Computed values

[DFT (r2SCAN)] LaCa₂GeS₄Cl₃ (Cmc2₁, no. 36): electron density of states mass = 1.3 m_e, effective density of conduction states at 300 K = 3.8e+19 per cm³, distance to the next conduction band = 0.34 eV, hole mass = 4.1 m_e, hole density of states mass = 6.4 m_e, effective density of valence states at 300 K = 4e+20 per cm³